Simulation summary

[r²SCAN] CaPd₅ (P6/mmm): vF,rms = 0.45 ×10⁶ m/s, logarithmic average phonon frequency ω_log = 10 meV, root-mean-square phonon energy ħω_2 weighted by electron–phonon coupling = 13 meV, electron-phonon coupling constant λ times mean square phonon energy = 74 meV², median phonon energy weighted by α²F(ω)/ω = 10 meV, ħω_max = 36 meV